Calculations on hexagonal PtSb(10-10) on a tetragonal LaCuOS(001) substrate with r2SCAN+rVV10 yield a shortest interatomic distance across the interface of 2.46 Å and an interface dipole barrier of -0.0139 eV.
Calculations on a Cd0.6875Zn0.3125Se/Hg0.125Zn0.375Mg0.5Se heterostructure (substrate: InP(001)) with HSE06 with spin–orbit coupling yield a conduction band offset ΔEc (positive if lower in the first layer) of 0.475 eV, a valence band offset ΔEv (positive if lower in the second layer) of 0.272 eV, a theoretical band gap of the first layer of 1.56 eV and a theoretical band gap of the second layer of 2.30 eV.
With HSE06 with r2SCAN's spin-orbit shift, we obtain for 1L-CH/1L-ZrSe2 (remark: unreliable, as it has next to no gap) a theoretical band gap of the bottom layer of 1.08 eV and a theoretical band gap of the top layer of 4.32 eV.
Calculations on Fm-3m Cu(110) on P-62m Pt2Ge(10-10) with r2SCAN+rVV10 yield a work of interfacial separation of 3.18 J/m2, a shortest interatomic distance across the interface of 2.29 Å and a work function of the film minus that of the substrate of -0.548 eV.
With r2SCAN+rVV10 with HSE06 band edges, we obtain for an orthorhombic SrSn(010)/rock-salt MgO(100) stack (remark: this method failed a lab check: a barrier's change between two metals on one substrate) a φBn of 1.84 eV and a φBp of 4.86 eV.
With HSE06 with spin-orbit coupling where it matters, at 300 K, we obtain for CdGa2O4 [Pnma] a HSE06 electron DOS mass of 0.23 m_e.
Calculations on the V2O5 homobilayer with r2SCAN+rVV10 yield an interlayer separation energy of 0.441 J/m2, an in-plane interlayer spring constant per unit area (k∥) of 83.3 GPa/nm and an interlayer distance between facing atomic planes of 0.0959 Å.
With r2SCAN+rVV10 with HSE06 band edges, we obtain for BN on Bi2Se3 a conduction band offset ΔEc (positive if lower in the bottom layer) of 4.34 eV.
With r2SCAN+rVV10, we obtain for P63/mmc Mg(0001) on Pnnm Ti2Se(010) a work of interfacial separation of 1.53 J/m2, a shortest interatomic distance across the interface of 2.58 Å and a work function of the film minus that of the substrate of 0.131 eV.
With r2SCAN+rVV10 with HSE06 band edges, we obtain for rhombohedral RbDyO2(0001) with a cubic Mg2Sn(111) overlayer (remark: 4f levels left out) a valence band offset ΔEv (positive if lower in the substrate) of 0.645 eV and a conduction band offset ΔEc (positive if lower in the substrate) of -4.35 eV.
Calculations on GdPt2Si2 [P4/nmm] with r2SCAN+rVV10 yield an interfacial adhesion work W_adh with α-alumina (0001) (DFT, r²SCAN+rVV10) of 1.57 J/m2, a γ_int with sapphire(0001) (r²SCAN+rVV10) of 2.19 J/m2 and a W_adh/(2γ_film) on a sapphire(0001) substrate calculated with r²SCAN+rVV10 of 0.48.
With r2SCAN+rVV10, we obtain for hexagonal Tb(0001) on a rhombohedral InSe(0001) substrate, fit 2 a shortest interatomic distance across the interface of 2.70 Å and an interface dipole barrier of -1.93 eV.
With r2SCAN+rVV10 with HSE06 band edges, we obtain for a hexagonal Zn(0001)/cubic InSb(110) stack (remark: this method failed a lab check: a barrier's change between two metals on one substrate) a φBn of -0.159 eV and a φBp of 0.248 eV.
Calculations on M-LiTa3O8(010) on a hexagonal GaN(10-10) substrate with r2SCAN+rVV10 yield a work of interfacial separation of 2.11 J/m2, a shortest interatomic distance across the interface of 1.91 Å and an interface dipole barrier of 0.247 eV.
With HSE06 with spin–orbit coupling, we obtain for an In0.1875Al0.125Ga0.6875As0.5P0.5/In0.1875Ga0.8125As0.8125P0.1875 heterostructure (substrate: GaAs(001)) a conduction band offset ΔEc (positive if lower in the first layer) of -0.308 eV, a valence band offset ΔEv (positive if lower in the second layer) of -0.238 eV, a theoretical band gap of the first layer of 1.78 eV and a theoretical band gap of the second layer of 1.23 eV.
With r2SCAN+rVV10, we obtain for orthorhombic GeSe(100) on a rhombohedral Ga2O3(10-11) substrate a work of interfacial separation of 0.514 J/m2, a shortest interatomic distance across the interface of 1.95 Å and an interface dipole barrier of -0.439 eV.
Calculations on monoclinic ScNbO4(010) with a cubic Rb2PtCl6(100) overlayer with r2SCAN+rVV10 with HSE06 band edges yield a valence band offset ΔEv (positive if lower in the substrate) of 0.606 eV and a conduction band offset ΔEc (positive if lower in the substrate) of -1.51 eV.
With HSE06 with spin–orbit coupling, we obtain for In0.375Al0.4375Ga0.1875As0.3125Sb0.6875/Al0.625Ga0.375As0.375Sb0.625 on InAs0.375P0.625(001) a valence band offset ΔEv (positive if lower in the second layer) of 0.276 eV and a theoretical band gap of the first layer of 0.911 eV.
Calculations on single-layer HfS2 on a Ta(110) electrode with r2SCAN+rVV10 (remark: the sheet didn't stay whole) yield an unrelaxed work of separation W_sep of 2.82 J/m2, a vertical distance between the monolayer and the surface of 1.95 Å, a contact work function of 4.99 eV and a vacuum level shift on adding the 2D layer of -0.0153 eV.
With r2SCAN+rVV10, we obtain for cubic LaSe(100) on a cubic TiPtSn(110) substrate, fit 2 a shortest interatomic distance across the interface of 2.89 Å and an interface dipole barrier of -2.25 eV.
Calculations on single-layer SnS on a Ti3C2Cl2 electrode with r2SCAN+rVV10 yield an unrelaxed work of separation W_sep of 0.257 J/m2, a vertical distance between the monolayer and the surface of 3.38 Å, a contact work function of 4.54 eV and a vacuum level shift on adding the 2D layer of 0.0348 eV.
Calculations on P-3m1 Ba3MgNb2O9(0001) on P42/mnm MnF2(101) with r2SCAN+rVV10 yield a work of interfacial separation of 1.35 J/m2, a shortest interatomic distance across the interface of 1.99 Å and an interface dipole barrier of -2.85 eV.
Calculations on orthorhombic Ba2ZnAs2(110) on a tetragonal MgF2(110) substrate with r2SCAN+rVV10 yield a work of interfacial separation of 0.338 J/m2, a shortest interatomic distance across the interface of 2.65 Å and an interface dipole barrier of -0.779 eV.
Calculations on hexagonal Zr5Al3C(10-10) on a hexagonal MoSe2(0001) substrate with r2SCAN+rVV10 (remark: this method failed a lab check: work of separation) yield a work of interfacial separation of 0.922 J/m2.
Calculations on the interface between Cr3Si and CdSe(000-1) with r2SCAN with HSE06 band edges (remark: this method failed a lab check: a barrier's change between two contacts on one III–V crystal; this method failed a lab check: a barrier's change between two nitrides or other such compounds on Si or Ge) yield a φBn of 0.0414 eV and a φBp of 1.37 eV.
Calculations on zinc-blende BeTe(110) on a rhombohedral KNdS2(0001) substrate, fit 2 with r2SCAN+rVV10 yield a work of interfacial separation of 0.159 J/m2, a shortest interatomic distance across the interface of 3.46 Å and an interface dipole barrier of 0.983 eV.
With r2SCAN+rVV10, we obtain for SiO2(001) [I-42d] on a rhombohedral AlF3(01-12) substrate a shortest interatomic distance across the interface of 1.67 Å and an interface dipole barrier of -0.598 eV.
Calculations on cubic ZnS(110) on a c-BN(100) substrate, fit 2 with r2SCAN+rVV10 yield a work of interfacial separation of 1.19 J/m2, a shortest interatomic distance across the interface of 1.81 Å and an interface dipole barrier of 0.763 eV.
Calculations on Td-TaIrTe4(001) on an α-CdP2(100) substrate with r2SCAN+rVV10 yield a shortest interatomic distance across the interface of 2.86 Å and an interface dipole barrier of -0.0183 eV.
With r2SCAN+rVV10 with HSE06 band edges, we obtain for 1L-W0.25Mo0.75Te2/1L-WSSe a conduction band offset ΔEc (positive if lower in the bottom layer) of -0.361 eV.
Calculations on Ge3Te2Se [P-3m1] with HSE06 with spin-orbit coupling where it matters, over all directions yield a CBM effective mass of 0.10 m_e.
With a dielectric-dependent hybrid with spin–orbit coupling, we obtain for a β-AlGaO3/β-Ga0.5Al1.5O3 heterostructure (substrate: β-AlGaO3(010)) (remark: this method failed a lab check: barrier for holes) a valence band offset ΔEv (positive if lower in the second layer) of 0.115 eV.